r²SCAN on r²SCAN+rVV10 geometries run on La2Si2O7 (amorphous), one Ne atom, at one cell's bottleneck, in a ring of 3 La, 1 Si and 4 O atoms, centred 1.3 Å from the nearest atom of the undisturbed glass, closest contact Ne to O 2.42 Å (remark: not checked against measurements; a learned potential made the glass; bonds of the glass change; a structure isn't fully relaxed) finished: barrier to diffusion (highest point of the easiest path through the glass, relative to the lowest site) = 1.57 eV
r²SCAN on r²SCAN+rVV10 geometries run on amorphous TiSi2O6, one HCl molecule, at one cell's bottleneck, in a ring of 2 Ti, 4 Si and 6 O atoms, centred 1.8 Å from the nearest atom of the undisturbed glass, closest contact H to O 2.14 Å (remark: not checked against measurements; a learned potential made the glass; for the intact gas, which may also react with the glass; counted from a lower form of the glass) finished: barrier to diffusion (highest point of the easiest path through the glass, relative to the lowest site) = 1.86 eV
r²SCAN on r²SCAN+rVV10 geometries run on InGaZnO4 (amorphous), one Kr atom, at one cell's bottleneck, in a ring of 3 Ga, 2 In, 1 Zn and 6 O atoms, centred 0.95 Å from the nearest atom of the undisturbed glass, closest contact Kr to Zn 2.45 Å (remark: not checked against measurements; a learned potential made the glass; bonds of the glass change; one of the path's saddles is unconfirmed, so the barrier may be too low; a lower path may be missing; the energy may include a settling of the glass) finished: barrier to diffusion (highest point of the easiest path through the glass, relative to the lowest site) = 2.63 eV
PBE0-D3(BJ) on r²SCAN+rVV10 geometries run on non-crystalline SiBCN with 8 atom % H (represented by Si28B24N54C8H10), one NO molecule, at one cell's bottleneck, in a ring of 8 Si, 3 B and 11 N atoms, centred 1.95 Å from the nearest atom of the undisturbed glass, closest contact O to H 2.00 Å (remark: not checked against measurements; the glass is a bond-switching model; the search can miss sites where the gas takes an electron or reacts; for the intact gas, which may also react with the glass; counted from a lower form of the glass) finished: barrier to diffusion (highest point of the easiest path through the glass, relative to the lowest site) = 1.16 eV
r²SCAN+rVV10 run on amorphous WO3, one N2 molecule (remark: not checked against measurements; a learned potential made the glass; its cells are open ones, with large voids; in some cells the gas only turns or shifts at the saddle, or a lower path may be missing, or the top is approximate, as no saddle converged, or what the saddle joins is unconfirmed, or counted from a lower form of the glass, or the barrier is only a lower bound for its path) finished: barrier to diffusion (highest point of the easiest path through the glass, relative to the lowest site, median over 3 cells) = 0.18 eV, barrier to diffusion with zero-point energy (highest point of the easiest path through the glass, relative to the lowest site, median over 3 cells) = 0.16 eV